crystal & system & method & remark & result \\
\hline
gas-phase ion-pair dissociation e⁻ + RuI(CO) → Ru(CO)⁺ + I⁻ + e⁻ & - & r2SCAN-D4//ωB97X-D3(BJ) & not checked against measurements; a ground state's spin is unsure & 0 K thermochemical limit for the reaction 7.27 eV \\
the gas-phase dissociation AlF → Al + F & - & CCSD(T)//ωB97X-D3(BJ) & not checked against measurements & BDE(0 K) 6.96 eV \\
a-SiN:H with 20 at.% H (Si$_{44}$N$_{62}$H$_{26}$ model) & reaction Si-H + H2O → Si-OH + H2 of one molecule with one Si-H bond, for one reaction site picked to give a low-energy transition state, where H bonded to 1 Si is displaced from Si bonded to 1 H and 3 N, breaking a 1.48 Å bond & r2SCAN+rVV10 & this method missed its lab check on reaction energies; the glass is a bond-switching model & ΔE$_{r}$ (free gas + empty glass → reacted glass + free gaseous byproduct, < 0 if favorable) -1.25 eV \\
reaction SiCl* → Cl* + Si* on Si-terminated TiSi(210) (axes b < c < a) & - & optB88-vdW//rev-vdW-DF2 & not checked against measurements & reaction energy relative to isolated adsorbed species, without coadsorbate interactions -0.25 eV \\